According to r2SCAN+rVV10, Rb2K3CuAs2 (P63/mmc) has an effective mass of conduction electrons within the a–b plane of 0.31 m_0 and a c-axis electron effective mass of 0.19 m_0.

According to r²SCAN, Y₅Pt₂Au (I4/mcm) has a total spin moment M_spin with spin–orbit coupling (SOC) of 0.63 μB per formula unit.